{"compound": "Mn₂Bi₂O₃S₂", "space_group": "I4/mmm, no. 139", "method": "r2SCAN+rVV10", "max. atomic moment [μ_B]": 3.77, "spontaneous magnetization [T]": 0.00, "E(lowest non-FM order) − E(FM) [meV per magnetic atom]": -246}
{"compound": "Pd3S2", "space_group": "R32", "method": "DFT-r2SCAN", "net spin moment [μ_B/atom]": 0.00}
{"compound": "ZrO(NO3)2", "space_group": "C2/c", "method": "r2SCAN+rVV10", "mean atomic volume [A^3/atom]": 13.3}
{"compound": "FeNiHTeO₆", "space_group": "P2₁, no. 4", "method": "r2SCAN+U", "calculated energy gap [eV]": 2.42}
{"compound": "Rh₄NiY₂B₄", "space_group": "Fmmm, no. 69", "method": "DFT-r2SCAN", "formation energy from the elements [eV per atom]": -0.72}
{"compound": "Pb3(PO4)2", "space_group": "P3", "method": "r2SCANh", "formation energy from the elements [eV per atom]": -2.06, "observed": "Pb3(PO4)2 (C2/c): formation enthalpy -620.3 kcal/mol (single crystal, 298 K)"}
{"compound": "Mn₂RbAsTe", "space_group": "I4mm, no. 107", "method": "derived from the RPA on the spins' coupling (on r2SCAN+U's orbitals)", "RPA stabilisation of the most favourable antiparallel state with respect to the ferromagnet [meV per magnetic atom]": 287}
{"compound": "Cs₂AgO₄N", "space_group": "P1, no. 1", "system": "non-spin-polarized", "method": "DFT-r2SCAN", "crystallographic density D_x [g/cm^3]": 4.35, "crystal binding energy relative to isolated atoms [eV per atom]": 3.47}
{"compound": "BaLaMn2O5", "space_group": "P4/nmm", "method": "r2SCAN+U", "bulk modulus B_0 [GPa]": 127}
{"compound": "Ru₂SrSi", "space_group": "Pmma, no. 51", "method": "DFT-r2SCAN", "mean atomic volume [A^3/atom]": 20.3}
{"compound": "C₁₀N₂SeF₆", "space_group": "P2₁, no. 4", "method": "r2SCAN+D4", "net spin moment [μ_B/atom]": 0.00}
{"compound": "zincblende aluminum nitride", "method": "DFT-HSE06", "calculated energy gap [eV]": 4.55, "observed": "band gap 5.34 eV (zinc blende, indirect)"}